Calculated properties

tantalum tungsten molybdenum sulfide Ta₂WMoS₈ (space group No. 25) by r²SCAN -> density of electronic states g(E) within roughly 0.4 eV on either side of the Fermi level 0.319 states/eV per atom
zinc-blende SnGe, Bi dopant on a Sn site (Bi_Sn), 1 out of 16 by r²SCAN -> density of electronic states g(E) within roughly 0.4 eV on either side of the Fermi level 0.120 states/eV per atom
Ca₂SnPCl₃ (space group No. 123), S dopant on a P site (S_P), 1 out of 4 by GGA-PBEsol -> density of electronic states g(E) within roughly 0.4 eV on either side of the Fermi level 0.165 states/eV per atom
Ta₄MoWC₂N₄ (space group No. 8) by GGA-PBE -> density of electronic states g(E) within roughly 0.4 eV on either side of the Fermi level 0.121 states/eV per atom, ΔH_mix relative to Ta₂WCN₂ (Amm2) and Ta₂MoCN₂ (Amm2) 0.249 meV atom⁻¹
stage-1 LiC₆, neutral C vacancy (V_C), biaxially strained by -3% in the (0001) plane, cell of 42 atoms by PW91 -> density of electronic states g(E) within roughly 0.4 eV on either side of the Fermi level 0.147 states/eV per atom
intermetallic NiCu (space group No. 187), Fe dopant on a Ni site (Fe_Ni) (site 3 of 3), 6.67% Fe substitution by GGA-PBEsol (remark: doubtful: the cells may be in different spin or electronic states, so their differences needn't come from the stated change) -> density of electronic states g(E) within roughly 0.4 eV on either side of the Fermi level 0.966 states/eV per atom, total spin magnetic moment of the cell 8.224 μ_B
L10 AgAu by LDA -> density of electronic states g(E) within roughly 0.4 eV on either side of the Fermi level 0.279 states/eV per atom
TaTi₃Si₂Ge₂ (space group No. 47), neutral Ti on the Ta site (Ti_Ta), 32 atoms/cell by GGA-PBE -> density of electronic states g(E) within roughly 0.4 eV on either side of the Fermi level 0.619 states/eV per atom
IrO₂ (iridium dioxide) (space group No. 136) by SCAN -> density of electronic states g(E) within roughly 0.4 eV on either side of the Fermi level 0.459 states/eV per atom
PdNiSi2 (space group P21/m), neutral Ni-on-Si antisite (6-fold site), 32-atom cell by r²SCAN -> density of electronic states g(E) within roughly 0.4 eV on either side of the Fermi level 0.360 states/eV per atom
δ′-niobium mononitride, Cl dopant on a N site (Cl_N), 1 out of 18 by LAK -> density of electronic states g(E) within roughly 0.4 eV on either side of the Fermi level 0.162 states/eV per atom
hafnium tantalum tungsten carbide Hf₃TaWC₅ (space group No. 44) by RPBE -> density of electronic states g(E) within roughly 0.4 eV on either side of the Fermi level 0.290 states/eV per atom